First-principles data

an adlayer of NH2 on Si-terminated MnP-type RhSi(011) (axes b < a < c), 1.58 nm² cell by optB88-vdW//rev-vdW-DF2 (remark: not checked against measurements; lies above a mixture of thinner and denser layers in rev-vdW-DF2) => adsorbate formation energy averaged over the layer, 6.3 nm⁻², with chemical potentials set by NH3(g) and H2(g) -0.68 eV
CH3CH(CH2)CH3 adsorbed on Al/Ir-terminated IrAl(110), 1.02 nm² cell by r2SCAN+rVV10//rev-vdW-DF2 (remark: not checked against measurements) => adsorbate formation energy averaged over the layer, 1.0 nm⁻², with chemical potentials set by CH4(g) and H2(g) 2.30 eV, adsorbate formation energy averaged over the layer, 2.0 nm⁻², with chemical potentials set by CH4(g) and H2(g) 2.19 eV, adsorbate formation energy averaged over the layer, 2.9 nm⁻², with chemical potentials set by CH4(g) and H2(g) 2.21 eV, adsorbate formation energy averaged over the layer, 3.9 nm⁻², with chemical potentials set by CH4(g) and H2(g) 2.19 eV, adsorbate formation energy averaged over the layer, 4.9 nm⁻², with chemical potentials set by CH4(g) and H2(g) 2.46 eV, adsorbate formation energy averaged over the layer, 5.9 nm⁻², with chemical potentials set by CH4(g) and H2(g) 2.94 eV
an adlayer of SiH on Si-terminated Mo5Si3(110), 1.01 nm² cell by r2SCAN+rVV10//rev-vdW-DF2 (remark: not checked against measurements; lies above a mixture of thinner and denser layers in rev-vdW-DF2) => adsorbate formation energy averaged over the layer, 4.0 nm⁻², with chemical potentials set by SiH4(g) and H2(g) -0.46 eV
CHC adsorbed on Co/Si-terminated CoSi(100), 1.17 nm² cell by optB88-vdW//rev-vdW-DF2 (remark: not checked against measurements; the surface itself rearranges) => adsorbate formation energy averaged over the layer, 6.0 nm⁻², with chemical potentials set by CH4(g) and H2(g) 3.26 eV, adsorbate formation energy averaged over the layer, 6.8 nm⁻², with chemical potentials set by CH4(g) and H2(g) 3.31 eV, adsorbate formation energy averaged over the layer, 7.7 nm⁻², with chemical potentials set by CH4(g) and H2(g) 3.44 eV, adsorbate formation energy averaged over the layer, 9.4 nm⁻², with chemical potentials set by CH4(g) and H2(g) 3.65 eV, adsorbate formation energy averaged over the layer, 10.2 nm⁻², with chemical potentials set by CH4(g) and H2(g) 3.73 eV
cyclopentadienyl (Cp) adlayer on Ir(211), 1.82 nm² cell by RPBE//rev-vdW-DF2 (remark: not checked against measurements) => adsorbate formation energy averaged over the layer, 0.5 nm⁻², with chemical potentials set by CH4(g) and H2(g) 4.91 eV, adsorbate formation energy averaged over the layer, 1.1 nm⁻², with chemical potentials set by CH4(g) and H2(g) 4.95 eV, adsorbate formation energy averaged over the layer, 1.6 nm⁻², with chemical potentials set by CH4(g) and H2(g) 5.09 eV, adsorbate formation energy averaged over the layer, 2.2 nm⁻², with chemical potentials set by CH4(g) and H2(g) 5.19 eV, adsorbate formation energy averaged over the layer, 2.7 nm⁻², with chemical potentials set by CH4(g) and H2(g) 5.65 eV, adsorbate formation energy averaged over the layer, 3.3 nm⁻², with chemical potentials set by CH4(g) and H2(g) 6.11 eV
an adlayer of EtCp on Ni(111), 1.32 nm² cell by RPBE//rev-vdW-DF2 (remark: not checked against measurements) => adsorbate formation energy averaged over the layer, 0.8 nm⁻², with chemical potentials set by CH4(g) and H2(g) 7.74 eV, adsorbate formation energy averaged over the layer, 1.5 nm⁻², with chemical potentials set by CH4(g) and H2(g) 7.93 eV, adsorbate formation energy averaged over the layer, 2.3 nm⁻², with chemical potentials set by CH4(g) and H2(g) 7.97 eV, adsorbate formation energy averaged over the layer, 3.0 nm⁻², with chemical potentials set by CH4(g) and H2(g) 8.43 eV
CHC adsorbed on Ni/Si-terminated NiSi(111), 1.16 nm² cell by rev-vdW-DF2 (remark: not checked against measurements; the surface itself rearranges) => adsorbate formation energy averaged over the layer, 2.6 nm⁻², with chemical potentials set by CH4(g) and H2(g) 2.83 eV, adsorbate formation energy averaged over the layer, 4.3 nm⁻², with chemical potentials set by CH4(g) and H2(g) 3.01 eV, adsorbate formation energy averaged over the layer, 5.2 nm⁻², with chemical potentials set by CH4(g) and H2(g) 3.14 eV, adsorbate formation energy averaged over the layer, 6.0 nm⁻², with chemical potentials set by CH4(g) and H2(g) 3.24 eV, adsorbate formation energy averaged over the layer, 6.9 nm⁻², with chemical potentials set by CH4(g) and H2(g) 3.38 eV, adsorbate formation energy averaged over the layer, 9.5 nm⁻², with chemical potentials set by CH4(g) and H2(g) 3.68 eV
CH3O adlayer on the Si-terminated TaSi2(10-12) surface, 1.53 nm² cell by optB88-vdW//rev-vdW-DF2 (remark: not checked against measurements) => mean energy of formation per adspecies at a surface density of 0.7 nm⁻², relative to CH4(g), H2O(g) and H2(g) -0.29 eV, mean energy of formation per adspecies at a surface density of 2.6 nm⁻², relative to CH4(g), H2O(g) and H2(g) -0.20 eV, mean energy of formation per adspecies at a surface density of 3.9 nm⁻², relative to CH4(g), H2O(g) and H2(g) -0.17 eV, mean energy of formation per adspecies at a surface density of 5.2 nm⁻², relative to CH4(g), H2O(g) and H2(g) -0.17 eV, mean energy of formation per adspecies at a surface density of 6.5 nm⁻², relative to CH4(g), H2O(g) and H2(g) -0.12 eV
an adlayer of atomic Mo on Si-terminated hexagonal MoSi2(10-11), 1.07 nm² cell by RPBE//rev-vdW-DF2 (remark: not checked against measurements; the surface itself rearranges; lies above a mixture of thinner and denser layers in rev-vdW-DF2) => adlayer formation energy per adsorbate at 3.7/nm², with bulk Mo as the reference state 0.77 eV, adlayer formation energy per adsorbate at 5.6/nm², with bulk Mo as the reference state 0.68 eV
an adlayer of atomic H on Si-terminated CoSi2(111), 1.12 nm² cell by r2SCAN+rVV10//rev-vdW-DF2 (remark: not checked against measurements) => average formation energy per adsorbed species at 21.5 per square nanometre, relative to H2 in the gas phase -0.19 eV, average formation energy per adsorbed species at 23.3 per square nanometre, relative to H2 in the gas phase -0.13 eV
NiSi2(111)-Si surface carrying an atomic F adlayer, 1.15 nm² cell by rev-vdW-DF2 (remark: not checked against measurements; the surface itself rearranges; at best metastable in rev-vdW-DF2; may be far too high, as forms that rebuild the surface were set aside) => average formation energy per adsorbed species at 15.6 per square nanometre, relative to F2 in the gas phase -3.80 eV
Si-terminated C49-TiSi2(021) (lattice parameters a < c < b) covered with atomic nitrogen, 1.36 nm² cell by optB88-vdW//rev-vdW-DF2 (remark: not checked against measurements; the surface itself rearranges; lies above a mixture of thinner and denser layers in rev-vdW-DF2; may be far too high, as forms that rebuild the surface were set aside) => average formation energy per adsorbed species at 11.8 per square nanometre, relative to N2 in the gas phase -0.96 eV, average formation energy per adsorbed species at 14.7 per square nanometre, relative to N2 in the gas phase -0.98 eV
an adlayer of CH on Co(0001), 0.85 nm² cell by r2SCAN+rVV10//rev-vdW-DF2 (remark: not checked against measurements) => adsorbate formation energy averaged over the layer, 1.2 nm⁻², with chemical potentials set by CH4(g) and H2(g) 1.47 eV, adsorbate formation energy averaged over the layer, 18.8 nm⁻², with chemical potentials set by CH4(g) and H2(g) 1.71 eV
CH3O adsorbed on Al/Rh-terminated RhAl(110), 1.01 nm² cell by RPBE//rev-vdW-DF2 (remark: not checked against measurements; the surface itself rearranges; may be far too high, as forms that rebuild the surface were set aside) => mean energy of formation per adspecies at a surface density of 11.9 nm⁻², relative to CH4(g), H2O(g) and H2(g) 1.74 eV
(100) facet of NiAl, Al-terminated, with adsorbed Al atoms, 1.0 nm² cell by optB88-vdW//rev-vdW-DF2 (remark: not checked against measurements; lies above a mixture of thinner and denser layers in rev-vdW-DF2) => adlayer formation energy per adsorbate at 10.0/nm², with bulk Al as the reference state -0.19 eV
adlayer of atomic Mo on Mo(110), 1.12 nm² cell by rev-vdW-DF2 (remark: not checked against measurements) => adlayer formation energy per adsorbate at 0.9/nm², with bulk Mo as the reference state 1.12 eV, adlayer formation energy per adsorbate at 14.3/nm², with bulk Mo as the reference state -0.01 eV
an adlayer of CH3C on Ru(10-15), 1.35 nm² cell by rev-vdW-DF2 => adsorbate formation energy averaged over the layer, 0.7 nm⁻², with chemical potentials set by CH4(g) and H2(g) 0.95 eV, adsorbate formation energy averaged over the layer, 3.0 nm⁻², with chemical potentials set by CH4(g) and H2(g) 0.85 eV, adsorbate formation energy averaged over the layer, 4.4 nm⁻², with chemical potentials set by CH4(g) and H2(g) 0.89 eV, adsorbate formation energy averaged over the layer, 5.9 nm⁻², with chemical potentials set by CH4(g) and H2(g) 0.99 eV, adsorbate formation energy averaged over the layer, 7.4 nm⁻², with chemical potentials set by CH4(g) and H2(g) 1.12 eV, adsorbate formation energy averaged over the layer, 8.9 nm⁻², with chemical potentials set by CH4(g) and H2(g) 1.24 eV
layer of N adatoms on Si-terminated IrSi (011) (axes b < a < c), 1.57 nm² cell by r2SCAN+rVV10//rev-vdW-DF2 (remark: not checked against measurements; the surface itself rearranges; lies above a mixture of thinner and denser layers in rev-vdW-DF2) => average formation energy per adsorbed species at 2.5 per square nanometre, relative to N2 in the gas phase 0.66 eV, average formation energy per adsorbed species at 5.1 per square nanometre, relative to N2 in the gas phase 0.61 eV
adsorbed SiF on the (110) surface of tungsten, 1.14 nm² cell by r2SCAN+rVV10//rev-vdW-DF2 (remark: a forced packing, past saturation) => mean energy of formation per adspecies at a surface density of 14.1 nm⁻², relative to HF(g), SiH4(g) and H2(g) -2.17 eV
Al(CH3) adlayer on the Al-terminated RuAl(100) surface, 1.07 nm² cell by r2SCAN+rVV10//rev-vdW-DF2 (remark: not checked against measurements) => mean energy of formation per adsorbate from Al(s), CH4(g) and H2(g) at 0.9 per nm² 1.31 eV, mean energy of formation per adsorbate from Al(s), CH4(g) and H2(g) at 4.7 per nm² 0.27 eV, mean energy of formation per adsorbate from Al(s), CH4(g) and H2(g) at 6.5 per nm² 0.26 eV, mean energy of formation per adsorbate from Al(s), CH4(g) and H2(g) at 8.4 per nm² 0.43 eV, mean energy of formation per adsorbate from Al(s), CH4(g) and H2(g) at 9.3 per nm² 0.49 eV
Hf* on Hf/N-terminated HfN(100), 1.03 nm² cell by optB88-vdW//rev-vdW-DF2 (remark: not checked against measurements; the program warned about an electronic state) => adlayer formation energy per adsorbate at 1.0/nm², with bulk Hf as the reference state 2.17 eV, adlayer formation energy per adsorbate at 9.7/nm², with bulk Hf as the reference state 0.04 eV, adlayer formation energy per adsorbate at 12.7/nm², with bulk Hf as the reference state 0.22 eV
OH(ads) on RuSi(110) (CsCl structure type), mixed Ru–Si termination, 0.97 nm² cell by rev-vdW-DF2 (remark: not checked against measurements; at best metastable in rev-vdW-DF2; lies above a mixture of thinner and denser layers in rev-vdW-DF2) => adsorbate formation energy averaged over the layer, 12.3 nm⁻², with chemical potentials set by H2O(g) and H2(g) -0.34 eV
an adlayer of MoCp on Mo/N-terminated β-Mo2N(001), 1.08 nm² cell by rev-vdW-DF2 (remark: not checked against measurements; a forced packing, past saturation) => mean energy of formation per adsorbate from Mo(s), CH4(g) and H2(g) at 5.6 per nm² 5.91 eV
NbSi2(10-12)-Si surface carrying an atomic Nb adlayer, 1.53 nm² cell by r2SCAN+rVV10//rev-vdW-DF2 (remark: not checked against measurements; the surface itself rearranges; at best metastable in rev-vdW-DF2; lies above a mixture of thinner and denser layers in rev-vdW-DF2; may be far too high, as forms that rebuild the surface were set aside) => adlayer formation energy per adsorbate at 11.7/nm², with bulk Nb as the reference state 0.29 eV
an adlayer of atomic I on N-terminated ε-TaN(10-11), 1.12 nm² cell by RPBE//rev-vdW-DF2 (remark: not checked against measurements) => average formation energy per adsorbed species at 0.9 per square nanometre, relative to I2 in the gas phase -2.20 eV, average formation energy per adsorbed species at 1.8 per square nanometre, relative to I2 in the gas phase -2.21 eV, average formation energy per adsorbed species at 2.7 per square nanometre, relative to I2 in the gas phase -2.20 eV, average formation energy per adsorbed species at 3.6 per square nanometre, relative to I2 in the gas phase -2.21 eV, average formation energy per adsorbed species at 4.5 per square nanometre, relative to I2 in the gas phase -1.87 eV, average formation energy per adsorbed species at 5.4 per square nanometre, relative to I2 in the gas phase -1.61 eV
layer of H adatoms on the Si-terminated (112) surface of tetragonal WSi2, 1.24 nm² cell by r2SCAN+rVV10//rev-vdW-DF2 (remark: not checked against measurements) => average formation energy per adsorbed species at 0.8 per square nanometre, relative to H2 in the gas phase -0.68 eV, average formation energy per adsorbed species at 2.4 per square nanometre, relative to H2 in the gas phase -0.63 eV, average formation energy per adsorbed species at 4.8 per square nanometre, relative to H2 in the gas phase -0.54 eV, average formation energy per adsorbed species at 7.2 per square nanometre, relative to H2 in the gas phase -0.49 eV, average formation energy per adsorbed species at 9.6 per square nanometre, relative to H2 in the gas phase -0.49 eV, average formation energy per adsorbed species at 12.1 per square nanometre, relative to H2 in the gas phase -0.35 eV
adsorbed CH3C on the (111) surface of platinum, 1.29 nm² cell by rev-vdW-DF2 (remark: a forced packing, past saturation) => adsorbate formation energy averaged over the layer, 14.8 nm⁻², with chemical potentials set by CH4(g) and H2(g) 3.72 eV
an adlayer of EtCp on Ni-terminated δ-Ni2Si(100) (axes b < a < c), 1.57 nm² cell by RPBE//rev-vdW-DF2 (remark: not checked against measurements) => adsorbate formation energy averaged over the layer, 0.6 nm⁻², with chemical potentials set by CH4(g) and H2(g) 7.60 eV, adsorbate formation energy averaged over the layer, 1.3 nm⁻², with chemical potentials set by CH4(g) and H2(g) 7.68 eV, adsorbate formation energy averaged over the layer, 1.9 nm⁻², with chemical potentials set by CH4(g) and H2(g) 7.74 eV, adsorbate formation energy averaged over the layer, 2.5 nm⁻², with chemical potentials set by CH4(g) and H2(g) 8.07 eV, adsorbate formation energy averaged over the layer, 3.8 nm⁻², with chemical potentials set by CH4(g) and H2(g) 8.82 eV
adsorbed layer of B atoms on Rh(211), 1.07 nm² cell by optB88-vdW//rev-vdW-DF2 (remark: the surface itself rearranges) => adsorbate formation energy averaged over the layer, 23.4 nm⁻², with chemical potentials set by BH3(g) and H2(g) -1.33 eV
CH3C adsorbed on Si/Ti-terminated Ti5Si3(0001), 1.44 nm² cell by RPBE//rev-vdW-DF2 (remark: not checked against measurements; its magnetic state may differ from rev-vdW-DF2's) => adsorbate formation energy averaged over the layer, 4.2 nm⁻², with chemical potentials set by CH4(g) and H2(g) 2.12 eV
CN adsorbate layer on the Al-terminated (110) surface of γ-TiAl, 1.37 nm² cell by optB88-vdW//rev-vdW-DF2 (remark: not checked against measurements; the surface itself rearranges; lies above a mixture of thinner and denser layers in rev-vdW-DF2) => mean energy of formation per adspecies at a surface density of 5.8 nm⁻², relative to CH4(g), NH3(g) and H2(g) 1.25 eV, mean energy of formation per adspecies at a surface density of 7.3 nm⁻², relative to CH4(g), NH3(g) and H2(g) 1.27 eV